Sn2Zn2S3Se in P3m1
functional: TASK
directionally averaged hole effective mass (harmonic mean): 0.424 m_e

WGe₅C₆ in C222, at 3 GPa
functional: hybrid DFT (HSE06)
N(E) within ~0.4 eV of EF: 0.259 states/eV per atom